MgB50C2 (P-4) / r2SCAN meta-GGA / signed distance to the hull of all other phases (positive above): 10 meV/atom